DFT results

OH-terminated α-cristobalite SiO2(101) with 4.9 single Si-OH groups per nm², band of the O-H stretch of weakly hydrogen-bonded OH bonded to Si (the lower in wavenumber of 2 such; 2 modes per cell) at the reacting site before the step O-H* + SiMe3(NMe2) → O-SiMe3* + HNMe2, cell covering 1.6 square nanometres | HSE06-D3(BJ) (remark: not checked against measurements) | integrated IR absorption intensity per cell, polarised along the surface normal 45 km/mol